First-principles data

With one-shot HSE06 on r2SCAN+rVV10 orbitals and geometries, we obtain for a freestanding Hf0.5Zr0.5O2 membrane with (001) faces and 6 cation layers, derived from the polar oIII polymorph (Pca2_1) (polar axis c, Hf and Zr in alternate planes, 1×2 cell, with 2 × (OH⁻ added on the positive face and H⁺ added on the negative face), doped with 1 Ti for Hf per 53 Å² cell, dopants in the outermost cation layer at the polarization's positive face) (remark: the same calculation in r2SCAN+rVV10 missed its lab check) a segregation energy relative to the slab center (negative = favorable) of -0.929 eV per Ti.

Calculations on a freestanding ZrO2 membrane with (001) faces and 6 cation layers, derived from the polar oIII polymorph (Pca2_1) (c as the polar axis, 1×2 supercell of area 53 Å², positive and negative faces capped with 2 OH⁻ and 2 H⁺ respectively, 1 Zr replaced by Ti in the cation layer nearest the positive face) with one-shot HSE06 on r2SCAN+rVV10 orbitals and geometries (remark: the same calculation in r2SCAN+rVV10 missed its lab check) yield a segregation energy relative to the slab center (negative = favorable) of -0.972 eV per Ti.

With PBEsol on r2SCAN+rVV10 geometries, we obtain for a free-standing (001) film of 6 cation layers cut from monoclinic (P21/c) HfO2 (2×1 cell, bare, doped with 1 Ti for Hf per 53 Å² cell, dopants in the outermost cation layer) (remark: the same calculation in r2SCAN+rVV10 missed its lab check) a segregation energy relative to the slab center (negative = favorable) of -0.567 eV per Ti.